First-principles data

B on Ga's site next to Sn on Ga's site in zinc-blende GaAs in F-43m (charge +1, Cs symmetry) was studied in RPBE at r²SCAN's lattice, where its B–As separation averaged over 4 neighbours of the defect's boron atom (64-site supercell, single-k-point sampling) equals 2.156 angstrom.